Computed values

a fit to the RPA's screening (on r2SCAN's bands) predicts that ScInAl2O6 (P21/m) has an inverse range of the screening of 1.49 Å⁻¹.
a fit to the RPA's screening (on r2SCAN's bands) predicts that Sr2Ag2SeSF2 (R3m) has an inverse range of the screening of 1.30 Å⁻¹.
a fit to the RPA's screening (on r2SCAN's bands) predicts that La3Bi5O8I8 (Cmm2) has an inverse range of the screening of 1.24 Å⁻¹.
a fit to the RPA's screening (on r2SCAN's bands) predicts that CsNbOF4 (C2) has an inverse range of the screening of 1.34 Å⁻¹.